| Compound | Symmetry | System | Functional | Remark | Result |
|---|---|---|---|---|---|
| Sc2Ti3N6 | C2/m | - | r²SCAN, harmonic | - | frequency of the lowest-lying optic mode at the Brillouin-zone centre (r²SCAN, imaginary taken as negative) -53 cm-1; largest vibrational wavenumber at the Brillouin-zone centre (r2SCAN, LO shift omitted) 705 cm-1; min. cell-doubling phonon freq. (r2SCAN, imaginary as negative) -93 cm-1; r2SCAN most negative phonon frequency (0 if no imaginary modes) -93 cm-1; maximum phonon wavenumber at the r2SCAN level 745 cm-1 |
| SrCaNd2Co4 | P3m1 | - | DFT (r2SCAN) | 4f moments left out | net magnetic moment μ 0.07 Bohr magnetons per atom |
| Ca2SnS4 | P-4 | - | the RPA on formation and cohesion (on r²SCAN's orbitals) | - | cohesive energy E_coh from ACFDT-RPA 4.05 eV atom⁻¹ |
| Hg2AuGaTe4 | I-42m | start: HSE06 | G0W0 from HSE06 with spin-orbit coupling | - | energy margin of the class assignment at the G0W0 level 0.04 eV; E_inv (G0W0, negative for inverted bands) -0.13 eV |